Computed values

KCuH3 (space group I4/mmm, no. 139) was studied in SCAN, where its calculated smallest direct gap equals 0.638 eV.

Within r2SCAN+rVV10, C4H9PO4S (space group Pc, no. 7) (+3% strain along [001], no Poisson relaxation) is found to have a calculated smallest direct gap of 4.451 eV.